Al–CH₃CH(CH₂)CH₃ bond cleavage in Al(CH₃CH(CH₂)CH₃)* to give Al* + CH₃CH(CH₂)CH₃* on the Al-terminated (110) surface of Al₃Ta / r²SCAN+rVV10//rev-vdW-DF2 (remark: the same calculation in rev-vdW-DF2 missed its lab check) / activation barrier from the adsorbed reactant 0.70 eV
dissociation of H from adsorbed SiH₂OC(CH₃)(CHC(CH₃)(O)), leaving SiHOC(CH₃)(CHC(CH₃)(O))* with H* also adsorbed, at Ru(0001) / RPBE//rev-vdW-DF2 (remark: the top lies below the separated reactants or products) / activation barrier from the adsorbed reactant -0.02 eV
the reaction TiHCl3* → TiCl3* + H* on Al-terminated γ-TiAl(110) / optB88-vdW//rev-vdW-DF2 (remark: the same calculation in rev-vdW-DF2 missed its lab check) / activation barrier from the adsorbed reactant 0.59 eV
the reaction Ti(N(CH3)2)2Cl* → Ti(N(CH3)2)Cl* + N(CH3)2* on Si-terminated C49-TiSi2(021) (axes a < c < b) / RPBE//rev-vdW-DF2 / activation barrier from the adsorbed reactant 0.02 eV
bond scission of adsorbed IrCl₃ that gives IrCl₂* and Cl* on iridium (111) / r²SCAN+rVV10//rev-vdW-DF2 (remark: the same calculation in rev-vdW-DF2 missed its lab check; it probably has a faster way to split) / activation barrier from the adsorbed reactant 0.34 eV / energy of the transition state relative to the gas-phase reactant -4.66 eV
bond scission in CH₂C(C)NH₂* to give CH₂CC* and NH₂* on a β-Mo₂N(001) slab terminated by Mo and N atoms / rev-vdW-DF2 (remark: this method missed its lab check; the program warned about an electronic state) / activation barrier from the adsorbed reactant 1.07 eV
CH₃NH* → CH₂NH* + H* on the Si-terminated tetragonal MoSi₂(112) surface / RPBE//rev-vdW-DF2 / activation barrier from the adsorbed reactant 1.38 eV
W(CH₃)₆* → W(CH₂)(CH₃)₅* + H* on the Si-terminated tetragonal WSi₂(112) surface / RPBE//rev-vdW-DF2 (remark: only an estimate, as no saddle converged; the reactant is unbound in this method, so this means little) / activation barrier from the adsorbed reactant 1.12 eV
the reaction C2H6* → C2H5* + H* on Mo(111) / RPBE//rev-vdW-DF2 (remark: the reactant is unbound in this method, so this means little) / activation barrier from the adsorbed reactant 0.78 eV
CH₃C(CH)NCH(ads) → CH₂C(CH)NCH(ads) + H(ads) on Si-terminated CoSi₂(111) / r²SCAN+rVV10//rev-vdW-DF2 (remark: the same calculation in rev-vdW-DF2 missed its lab check) / activation barrier from the adsorbed reactant 0.88 eV
the reaction HF* → F* + H* on Al/Rh-terminated RhAl(110) / r²SCAN+rVV10//rev-vdW-DF2 (remark: the same calculation in rev-vdW-DF2 missed its lab check) / activation barrier from the adsorbed reactant 0.10 eV / energy of the transition state relative to the gas-phase reactant -0.17 eV
the reaction HiPr-amd* → iPr-amd* + H* on Ni/Si-terminated NiSi(111), HiPr-amd: N,N'-diisopropylacetamidine, iPr-amd: N,N'-diisopropylacetamidinate / optB88-vdW//rev-vdW-DF2 (remark: the same calculation in rev-vdW-DF2 missed its lab check) / activation barrier from the adsorbed reactant 0.66 eV / energy of the transition state relative to the gas-phase reactant -1.75 eV